| compound | space group | case | method | result |
|---|---|---|---|---|
| Sr$_{0.255}$Pb$_{0.745}$S | Fm-3m | random solid solution | r²SCAN+rVV10 | mean Pb–S NN distance 2.98 angstrom; mean Sr–S NN distance 2.98 angstrom |
| Ge$_{0.262}$Sn$_{0.738}$O$_2$ | P4$_2$/mnm | random solid solution | DFT-r2SCAN | mean Sn–O NN distance 2.05 angstrom; mean Ge–O NN distance 1.93 angstrom |
| Zn$_{1.167}$Ni$_{1.833}$V$_2$O$_8$ | Cmce | random solid solution | r²SCAN+U | mean Ni–O NN distance 2.06 angstrom; mean Zn–O NN distance 2.09 angstrom |
| RuGa$_{0.767}$Al$_{0.233}$ | Pm-3m | random solid solution | DFT-r2SCAN | mean Ru–Al NN distance 2.60 angstrom; mean Ru–Ga NN distance 2.59 angstrom |
| Nb$_{0.5}$V$_{1.5}$GaC | P6$_3$/mmc | random solid solution | DFT-r2SCAN | mean V–C NN distance 2.03 angstrom; mean Nb–C NN distance 2.15 angstrom |
| Cu$_2$CdSiSe$_{3.583}$S$_{0.417}$ | Pmn2$_1$ | random solid solution | DFT-r2SCAN | mean Cu–Se NN distance 2.42 angstrom; mean Cu–S NN distance 2.29 angstrom; mean Cd–Se NN distance 2.66 angstrom; mean Cd–S NN distance 2.59 angstrom; mean Si–Se NN distance 2.30 angstrom; mean Si–S NN distance 2.16 angstrom |
| Ni$_{0.5}$Co$_{0.5}$Si | P2$_1$3 | random solid solution | DFT-r2SCAN | mean nearest-neighbour Co–Co distance 2.74 angstrom; mean Co–Ni NN distance 2.72 angstrom; mean Co–Si NN distance 2.35 angstrom; mean nearest-neighbour Ni–Ni distance 2.70 angstrom; mean Ni–Si NN distance 2.38 angstrom |
| Zn0.75Mg0.25GeP2 | I-42d | random alloy | DFT-r2SCAN | mean Zn–P NN distance 2.38 angstrom; mean Mg–P NN distance 2.49 angstrom |
| Sr3V1.25Ti0.75O7 | I4/mmm | random alloy | r²SCAN+U | mean V–O NN distance 1.94 angstrom; mean Ti–O NN distance 1.96 angstrom |
| Ni0.5Mg0.5O | Fm-3m | random alloy | r²SCAN+U | mean Ni–O NN distance 2.10 angstrom; mean Mg–O NN distance 2.09 angstrom |
| Sb$_2$S$_{2.25}$Se$_{0.75}$ | Pnma | random solid solution | r²SCAN+rVV10 | mean Sb–S NN distance 2.58 angstrom; mean Sb–Se NN distance 2.70 angstrom |
| CuAlS$_{0.5}$Te$_{1.5}$ | I-42d | random solid solution | r²SCAN+rVV10 | mean Cu–Te NN distance 2.57 angstrom; mean Cu–S NN distance 2.36 angstrom; mean Al–Te NN distance 2.61 angstrom; mean Al–S NN distance 2.32 angstrom |
| ZnSi$_{0.107}$Ge$_{0.893}$As$_2$ | I-42d | random solid solution | DFT-r2SCAN | mean Ge–As NN distance 2.44 angstrom; mean Si–As NN distance 2.38 angstrom |
| Zr$_5$Si$_{0.75}$Ir$_{2.25}$ | P6$_3$/mcm | random solid solution | DFT-r2SCAN | mean Zr–Si NN distance 2.88 angstrom; mean Zr–Ir NN distance 2.87 angstrom; mean nearest-neighbour Si–Si distance 3.36 angstrom; mean Si–Ir NN distance 3.37 angstrom; mean nearest-neighbour Ir–Ir distance 3.19 angstrom |
| BaSrNb5O9 | P4/mmm | random alloy | DFT-r2SCAN | mean Ba–O NN distance 2.91 angstrom; mean Sr–O NN distance 2.88 angstrom |
| BiSb$_3$GeTe$_7$ | P-3m1 | random solid solution | r²SCAN+rVV10 | mean Bi–Te NN distance 3.14 angstrom; mean Sb–Te NN distance 3.09 angstrom |
| Gd$_{1.75}$La$_{0.25}$O$_3$ | P-3m1 | random solid solution | DFT-r2SCAN | mean La–O NN distance 2.49 angstrom; mean Gd–O NN distance 2.42 angstrom |
| AgIn0.25Bi0.75Se2 | R-3m | random alloy | DFT-r2SCAN | mean In–Se NN distance 2.82 angstrom; mean Bi–Se NN distance 2.95 angstrom |
| BaMo0.9W0.1O4 | I41/a | random alloy | DFT-r2SCAN | mean Mo–O NN distance 1.77 angstrom; mean W–O NN distance 1.78 angstrom |
| Cu2ZnGeS3.583Se0.417 | I-42m | randomly substituted solid solution | DFT-r2SCAN | mean Cu–S NN distance 2.28 angstrom; mean Cu–Se NN distance 2.40 angstrom; mean Zn–S NN distance 2.35 angstrom; mean Zn–Se NN distance 2.45 angstrom; mean Ge–S NN distance 2.26 angstrom; mean Ge–Se NN distance 2.37 angstrom |
| Sn$_{0.25}$Mo$_{0.75}$O$_2$ | P4$_2$/mnm | random solid solution | r²SCAN+U | mean Mo–O NN distance 2.04 angstrom; mean Sn–O NN distance 2.06 angstrom |
| Mn$_{0.75}$Cr$_{0.25}$Au$_4$ | I4/m | random solid solution | DFT-r2SCAN | mean Cr–Au NN distance 2.88 angstrom; mean Mn–Au NN distance 2.88 angstrom |
| Y$_{0.667}$Sc$_{5.333}$WO$_{12}$ | R-3 | random solid solution | DFT-r2SCAN | mean Y–O NN distance 2.25 angstrom; mean Sc–O NN distance 2.13 angstrom |
| BaAgP0.5Sb0.5 | P63/mmc | random alloy | r²SCAN+rVV10 | mean Ag–P NN distance 2.61 angstrom; mean Ag–Sb NN distance 2.78 angstrom |
| Cu$_2$GeTe$_{2.267}$S$_{0.733}$ | Imm2 | random solid solution | r²SCAN+rVV10 | mean Cu–Te NN distance 2.55 angstrom; mean Cu–S NN distance 2.29 angstrom; mean Ge–Te NN distance 2.64 angstrom; mean Ge–S NN distance 2.35 angstrom |
| Ba$_3$V$_{1.5}$P$_{0.5}$O$_8$ | R-3m | random solid solution | DFT-r2SCAN | mean V–O NN distance 1.71 angstrom; mean P–O NN distance 1.55 angstrom |
| NiCu$_{0.75}$Mn$_{0.25}$F$_6$ | R-3 | random solid solution | r²SCAN+U | mean Mn–F NN distance 1.82 angstrom; mean Cu–F NN distance 1.88 angstrom |
| GaN0.923P0.077 | F-43m | random alloy | DFT-r2SCAN | mean Ga–N NN distance 1.96 angstrom; mean Ga–P NN distance 2.22 angstrom |
| Ti0.633Zr0.367S3 | P21/m | random alloy | r²SCAN+rVV10 | mean Ti–S NN distance 2.53 angstrom; mean Zr–S NN distance 2.63 angstrom |
| Hf$_{0.75}$Ag$_{0.25}$ | P6$_3$/mmc | random solid solution | DFT-r2SCAN | mean nearest-neighbour Ag–Ag distance 3.06 angstrom; mean Ag–Hf NN distance 3.07 angstrom; mean nearest-neighbour Hf–Hf distance 3.11 angstrom |
| AgGaS$_{1.8}$Te$_{0.2}$ | I-42d | random solid solution | r²SCAN+rVV10 | mean Ag–Te NN distance 2.77 angstrom; mean Ag–S NN distance 2.55 angstrom; mean Ga–Te NN distance 2.57 angstrom; mean Ga–S NN distance 2.29 angstrom |
| Cr$_{0.25}$Pb$_{0.75}$S | Fm-3m | random solid solution | r²SCAN+rVV10 | mean Pb–S NN distance 2.98 angstrom; mean Cr–S NN distance 2.68 angstrom |